Task: estimate the r2SCAN result for an ordered Cd₀.₇₅Hg₀.₂₅O(010) slab (Pmn2₁) (slab thickness = 12.7 Å).
Answer: valence band maximum below the vacuum level 5.92 eV